Calculated properties

Pd4Au5 (C2/m, #12) by LDA → formation energy from the elements -0.1 eV/atom
33R-SiC (R3m, #160) by r2SCAN → lattice parameter a 3.078 Å, cell parameter along the c axis 83.07 Å, density ρ 3.225 g/cm3, average nearest-neighbour interatomic distance 1.884 Å, shortest center-to-vertex distance in the C coordination polyhedron 1.883 Å, longest C bond length in the first coordination shell 1.893 Å [experiment: a = 3.08, c = 83.1 Å (33R); SiC (phase not stated): density 3.21 g/cm³ (platelets)]